Computed values

| Crystal | Case | Method | Remark | E_B(C 1s) (E_F = 0, calibrated to one experimental line) [eV] |
|---|---|---|---|---|
| pristine RuAl (110) facet | C atom (in C14H17Ru; bonded to H, 2 C and Ru, and to Ru of the surface) of reacted Ru(EtCp)2 (split into C14H17Ru (on Al and Ru) and H (on Ru)), θ = 1.00 nm⁻² | r²SCAN ΔSCF on r²SCAN+rVV10 geometries | its lab check passed, but had no case like this; other products may be lower | 284.41 |
| bare Rh(111) | C atom (in C6H5CoO; bonded to O and Co, and to 3 Rh of the surface) of the adsorbed product of the step CoCp(CO)2 → Co(C5H5)(CO)* + CO*, coverage 1.01 per nm² | RPBE ΔSCF on r²SCAN+rVV10 geometries | its lab check passed, but had no case like this; the product may have lower forms | 285.31 |
| clean W(110) surface | C atom (in C8H23N4Zr; bonded to 3 H and N; one of 7 alike) of reacted Zr(NMe2)4 (split into C8H23N4Zr (on W) and H (on W)), θ = 0.88 nm⁻² | PBEsol ΔSCF on r²SCAN+rVV10 geometries | its lab check passed, but had no case like this; other products may be lower | 285.39 |
| bare NiSi(010), in the setting Pnma, whose b is the shortest axis | C atom (bonded to 3 H and Al, and to Ni of the surface; C-Al 2.08 Å, C-surface Ni 2.20 Å) of intact adsorbed AlMe3, coverage 0.89 per nm² | RPBE ΔSCF on r²SCAN+rVV10 geometries | its lab check passed, but had no case like this; the thin slab distorts; the surface is metastable, as it has a lower form; at best metastable, as a reacted form is lower | 283.62 |